crystal, symmetry, system, method, remark, result
pair of neutral Cr and Cu atoms in vacuum, -, "projectile: Cu, target: Cr at rest, energy: lab frame, scattering: classical, potential: repulsive part, state: lowest found", scalar-relativistic r²SCAN, not checked against measurements, Sn at 222 eV 356 eV Å²; Sn at 667 eV 649 eV Å²; Sn at 2222 eV 1150 eV Å²; Sn at 6666 eV 1820 eV Å²
glassy InGaZnO₄, -, "O atom (bonded to 2 In, 1 Ga and 1 Zn; 3.08 Å from the defect) at interstitial H (charge +1; as a hydroxyl; nearest metals In at 2.4 Å, Zn at 2.5 Å, Zn at 2.6 Å, In at 2.6 Å and Ga at 2.7 Å)", LAK on r²SCAN geometries, such values missed their lab check; a learned potential made the glass, C_Q (e²qQ/h) of ¹⁷O 3.14 MHz
"hydroxylated (111) surface of bixbyite-type In₂O₃, bearing 3.4 bridging OH groups per square nanometre", -, "reaction O-H* + SiMe3(NMe2) → O-SiMe3* + HNMe2 (first ligand exchange), lateral cell area of 1.78 nm²", RPBE//r²SCAN+rVV10, r2SCAN+rVV10 missed its lab check on barriers; a lower path may exist; the saddle may be that of another motion, "activation energy from the adsorbed state 1.07 eV; relative energy of the transition state (zero = separated reactants) 1.10 eV; reverse reaction barrier relative to the adsorbed product state 0.91 eV; Ea,overall incl. desorption (largest energy increase from any state to a later one) 1.10 eV"
bare Ru(0001) slab, -, "N atom (in C8H24N4Ta; bonded to 2 C and Ta, and to Ru of the surface; N-C 1.46 to 1.47 Å, N-Ta 2.08 Å, N-surface Ru 2.25 Å) of reacted Ta(NMe2)5 (split into C8H24N4Ta (on Ru) and C2H6N (on Ru)), coverage 0.99 × 10¹⁴ cm⁻²", r²SCAN on r²SCAN+rVV10 geometries, other products may be lower, net Bader charge of the nitrogen atom in the ground state -1.21 e; Bader charge of N with the core hole (hole charge included) -1.19 e; increase in the adsorbate's Bader electron population with the core hole (an overestimate of the charge transfer) 0.76
polar orthorhombic ZrO₂ (space group 29) with cation-site Tb at 6.25% and compensating O vacancies on 1.56% of the O sublattice, -, "cell and ions relaxed to zero stress, single Zr₃₀Tb₂O₆₃ SQS cell, single-domain state, 1 along the long axis, 3 along P measured from the fluorite phase", DFT-LDA, not checked against measurements, e33 -1.31 C/m2; e31 0.08 C/m2; e32 -1.54 C/m2; e15 0.06 C/m2; e24 0.92 C/m2
Cl_O in amorphous In-Ga oxide (In:Ga = 2:1), -, "O site, originally CN = 4 with r(O–In) = 2.08, 2.14, 2.15, 2.40 Å", HSE06 (relaxed in HSE06), a learned potential made the glass; not checked against measurements; one site in one model; includes a lasting rearrangement of the glass, Ec − ε(1+/1−) -0.73 eV
Al₃Ir, P6₃/mmc, r2SCAN-relaxed structure, GGA-PBEsol, -, "specific Sharvin conductance, (0001) plane 0.396 ×10¹⁵ S/m²; specific Sharvin conductance, (10-10) plane 0.264 ×10¹⁵ S/m²; specific Sharvin conductance, (11-20) plane 0.271 ×10¹⁵ S/m²; specific Sharvin conductance, (10-11) plane 0.300 ×10¹⁵ S/m²"
O interstitial in amorphous Ga-Zn-O (Ga:Zn = 1:5), -, "site where the 0 charge state forms a peroxide anion, each O coordinated to two Zn, at 1.93 and 2.08 Å for one O and 1.94 and 1.98 Å for the other", HSE06 (relaxed in HSE06), "a learned potential made the glass; not checked against measurements, and a related check on crystals missed; one site in one model; includes a lasting rearrangement of the glass; a lower form of another sort isn't counted", Ec − ε(1−/2−) 1.88 eV; ε(1−/2−) − Ev 0.64 eV
freestanding (-101)-oriented monoclinic Hf₀.₅Zr₀.₅O₂ (P21/c) thin film with a thickness of 8 cation layers, -, "alternating Hf and Zr planes, 3 NH₃ adsorbed per 35 Å² cell on each surface", r²SCAN+rVV10, not checked against measurements, "average Bader charge per cation in cation layer 1 from each surface, both sides averaged 2.63 e; average Bader charge per cation in cation layer 2 from each surface, both sides averaged 2.67 e; average Bader charge per cation in cation layer 3 from each surface, both sides averaged 2.66 e; average Bader charge per cation in cation layer 4 from each surface, both sides averaged 2.66 e"
iridium, Fm-3m, "unsupported 1.16-nm-thick nanosheet with (100) faces, made, slab of 6 atomic layers, ordered O adlayer (6.7 atoms/nm²) on the top surface, 300 K, transport along [011]", r²SCAN, not checked against measurements, G_ball/W 18.7 G₀/nm; area-specific ballistic conductance G_bal/A 1.26 ×10¹⁵ S/m²; ballistic G/A as a fraction of the bulk value 0.626; fraction of bulk conductivity at the same constant scattering time 0.397; ballistic conductance relative to the clean film along the same crystal direction 0.740
wurtzite gallium nitride, -, "N self-interstitial, charge -1, Cs symmetry, local vibrational mode: the 5th highest of 5, in a phonon gap", r²SCAN, "its lab check passed, but had no case like this", ν_harm 385 cm-1; harmonic vibrational frequency with the defect's ¹⁴N replaced by ¹⁵N 379 cm-1
β-Si₃N₄(0001) with 6.0 NH₂/nm² and 6.0 NH/nm², -, "band of the bend of NH bonded to Hf and Si (one mode per cell) at the reacting site after the step N-H* + Hf(MeCp)2Me(OMe) → N-Hf(MeCp)2(OMe)* + CH4, A_cell = 1.5 nm²", GGA-PBEsol, "not checked against measurements; the product may have lower forms; rough, from few k-points", "absolute IR intensity A per cell (E ∥ surface, both directions summed) 82 km/mol"